DFT-r2SCAN predicts that Zr$_2$NiPdCu$_2$Ga$_2$ [P-4m2] has a ρλ figure of merit along the worst transport axis of 20.5 ×10⁻¹⁶ Ω m².
DFT-r2SCAN gives Ca$_4$Zn$_3$Ga$_5$ [Pm] a ρλ figure of merit along the worst transport axis of 34.0 ×10⁻¹⁶ Ω m².
DFT-r2SCAN predicts that Cu$_3$Au$_3$Al$_2$ [Pmmm] has a ρλ figure of merit along the worst transport axis of 9.61 ×10⁻¹⁶ Ω m².
DFT-r2SCAN gives LaZn4Ge3 [P4/mmm] a ρλ figure of merit along the worst transport axis of 52.2 ×10⁻¹⁶ Ω m².